{"compound": "In4Sn3O12", "space_group": "P1", "system": "holes", "method": "HSE06+SOC", "remark": "The holes are so heavy that they may hop rather than move in bands, which the calculation assumes", "Seebeck coefficient at 300 K (doping 1e+18 per cm³) [μV/K]": 765, "Seebeck coefficient at 300 K (doping 1e+19 per cm³) [μV/K]": 567, "Seebeck coefficient at 300 K (doping 1e+20 per cm³) [μV/K]": 369, "Seebeck coefficient at 300 K (doping 1e+21 per cm³) [μV/K]": 178}
{"compound": "D022 TaNi3", "space_group": "I4/mmm", "system": "Ta 4f core level, reference: tantalum, in space group 229", "method": "DFT (r2SCAN)", "binding energy from the Fermi level [eV]": 22.92, "binding energy shift [eV]": 1.32, "initial state part of the shift [eV]": 1.16, "screening part of the shift [eV]": 0.15}
{"compound": "C5H8ClN3", "space_group": "C2/m, #12", "method": "r2SCAN and r2SCAN+rVV10", "highest polar longitudinal frequency [cm-1]": 3592}
{"compound": "SiNF", "space_group": "Pmn21, #31", "method": "r2SCAN+rVV10", "volume [Å³/atom]": 11.2}